Computed values

LiCa2AgP2 in P-6m2
functional: AM05
B$_0$: 61 GPa

HfZrTaTe$_6$ in #8
functional: r2SCAN+D3(BJ)
B$_0$: 30 GPa

AuNiS$_2$ in #13
functional: PET-OMat-S (machine-learned potential)
B$_0$: 91 GPa

Pd$_9$Pb$_2$Ge in #164
functional: PET-OMat-S (machine-learned potential)
B$_0$: 134 GPa

WMoCo in #44
functional: PBEsol
B$_0$: 272 GPa

PtTe$_2$ in #205
functional: r²SCAN
B$_0$: 100 GPa

SmMn$_2$Ga$_2$ in #139
functional: SevenNet-0 (machine-learned potential)
remark: not the ground state
B$_0$: 78 GPa

Ru$_2$CuAl in #123
functional: PET-OMat-S (machine-learned potential)
B$_0$: 202 GPa